Calculated properties

When LuTeCl (P4/nmm, #129) is calculated with HSE06, the lowest q = 0 optical phonon frequency ν_opt (minus sign if imaginary) is 57.50 cm⁻¹.
When LaSc3GaN5 (R3m) is calculated with PBEsol, the lowest q = 0 optical phonon frequency ν_opt (minus sign if imaginary) is 44.20 cm⁻¹.